First-principles data

| crystal | case | method | remark | activation barrier relative to the adsorbed state [eV] | ETS − E(separated reactants) [eV] | reverse reaction barrier relative to the adsorbed product state [eV] | ΔE‡_overall, largest rise from any state to a subsequent one, desorption step included [eV] |
|---|---|---|---|---|---|---|---|
| amorphous SiO2 with 4.1 OH per nm² | reaction O-H* + SiCl4 → O-SiCl3* + HCl (first ligand exchange), 1.45 nm² cell | HSE06-D3(BJ)//r²SCAN+rVV10 | r2SCAN+rVV10 missed its lab check on barriers; one patch of a glass that a learned potential made | 1.28 | 0.51 | 1.22 | 1.28 |